Simulation summary

| Formula | Symmetry | System | Theory | Remark | Surface energy [J/m²] |
|---|---|---|---|---|---|
| ErPtSi (301) surface | Pnma, No. 62 | - | r2SCAN | - | 1.67 |
| orthorhombic PtSi | Pnma | (011) surface | r2SCAN | - | 1.23 |
| LiMgSb (110) surface | F-43m, No. 216 | - | r²SCAN+rVV10 | - | 0.66 |
| half-Heusler ScPtSb | F-43m | (110) surface | r²SCAN+rVV10 | - | 1.57 |
| SmPtSi (110) surface | I4$_{1}$md, No. 109 | - | r2SCAN | - | 1.36 |
| NbRuSb (331) surface | F-43m, No. 216 | - | r²SCAN+rVV10 | may be polar | 2.38 |
| LiZnSb (331) surface | F-43m, No. 216 | - | r²SCAN+rVV10 | - | 0.56 |